DFT results

ZrTi<sub>5</sub>AlP<sub>2</sub> (space group #38), constrained to the ZrTi<sub>5</sub>AlAs<sub>2</sub> lattice by r2SCAN => density of electronic states g(E) within roughly 0.2 eV on either side of the Fermi level 0.451 states/eV per atom